{"formula": "ordered Ga0.125Al0.875N", "sg": "Cm", "case": "Ca_{Al}, ordered alloy, substitution at a 2a site surrounded by 4 nitrogen atoms on average 1.90 Å away, grown to best favour this substitution, with calcium and aluminum chemical potentials of -1.25 and -2.23 eV referenced to the pure elements", "xc": "r²SCAN with HSE06 band edges", "remark": "not converged with the cell's size; not checked against measurements", "charge-state -1 formation energy (EF at the VB maximum) [eV]": 4.79, "defect formation energy E^f for a mid-gap Fermi level [eV]": 2.18}